r2SCAN-D4//ωB97X-D3(BJ) run on gaseous Te(NEt2)(OH), name: (diethylamido)(hydroxo)tellurium (remark: not checked against measurements) finished: vertical ionization energy = 7.80 eV, EA_adiab = 0.84 eV, first VDE of the corresponding monoanion = 2.00 eV
B2GP-PLYP-D3(BJ)//ωB97X-D3(BJ) run on gaseous LaCl2(OEt), name: dichloro(ethoxo)lanthanum (remark: not checked against measurements) finished: vertical ionization energy = 10.19 eV, IE_ad = 9.31 eV, electron affinity at the fixed neutral geometry = 0.94 eV, EA_adiab = 1.03 eV, first VDE of the corresponding monoanion = 1.15 eV
ωB97M-V//ωB97X-D3(BJ) run on gaseous ScCl3(NMe3), name: trichloro(trimethylamine)scandium (remark: not checked against measurements) finished: vertical ionization energy = 10.83 eV, adiabatic ionization potential (cation consists of loosely bound fragments) = 9.22 eV, EA_adiab = 0.54 eV, first VDE of the corresponding monoanion = 1.20 eV
ωB97M-V//ωB97X-D3(BJ) run on gaseous Pt(NH2)(acac), name: (acetylacetonato)(amido)platinum (remark: not checked against measurements) finished: vertical ionization energy = 7.89 eV, IE_ad = 7.55 eV, electron affinity at the fixed neutral geometry = 0.27 eV, EA_adiab = 1.11 eV, first VDE of the corresponding monoanion = 2.01 eV